Calculated properties

Compound	Space group	Method	589 nm refractive index along an indicatrix axis inclined at 30° to b	Principal refractive index at 589 nm (axis inclined 32° to c)	Refractive index at 589 nm nearly parallel to a*
Ca4MgAl2Si3O14	P1	r²SCAN shifted to the HSE06 gap	1.65	1.66	1.66